First-principles data

tetragonal AsGaGe$_6$ in I$\bar{4}$2m, (1 0 1) facet
functional: r2SCAN
surface energy: 1.06 J/m²

trigonal Li$_2$Na$_4$O in P$\bar{3}$m1, (01$\bar{1}$2) facet
functional: r2SCAN
remark: perhaps lowered by a distortion
surface energy: 0.15 J/m²